First-principles data

Q: What does a calculation of the electrons' pair interaction (RPA screening on LDA's bands, with Morel-Anderson retardation) give for Ti2RuIr (Fm-3m)?
A: The Coulomb pseudopotential μ* for a phonon energy of 25 meV is 0.13.

Task: estimate the a calculation of the electrons' pair interaction (RPA screening on LDA's bands, with Morel-Anderson retardation) result for Ga<sub>2</sub>SrBa (No. 38).
Answer: Coulomb pseudopotential μ* for a phonon energy of 25 meV 0.19

Q: What does a calculation of the electrons' pair interaction (RPA screening on LDA's bands, with Morel-Anderson retardation) give for NbTa<sub>2</sub> (No. 69)?
A: The Coulomb pseudopotential μ* for a phonon energy of 25 meV is 0.13.

Task: estimate the a calculation of the electrons' pair interaction (RPA screening on LDA's bands, with Morel-Anderson retardation) result for Al<sub>2</sub>FeLi (No. 123).
Answer: Coulomb pseudopotential μ* for a phonon energy of 25 meV 0.10